compound; symmetry; functional; volume [Å³ per atom]
Li2IrI3Br3; P1; HSE06+D3(BJ); 26.0
Sn4SeTe3; P2/c, No. 13; DFT (PBEsol); 29.8
Co4Pd3Pt3Ni2; P1, No. 1; EAM (force field); 13.0
Cu2Al3; P-3m1, No. 164; CHGNet 0.3.0 (machine-learned potential); 15.1
Ni3Ag6In2; C2/m, No. 12; HSEsol; 15.5
Sr2TaTiNi2As4; C222, No. 21; MACE-MPA-0 (machine-learned potential); 20.9
MnBSi; P21/m, No. 11; DFT (PBEsol); 9.7
RuAg2S2F4; C2/m; r2SCAN+rVV10; 14.7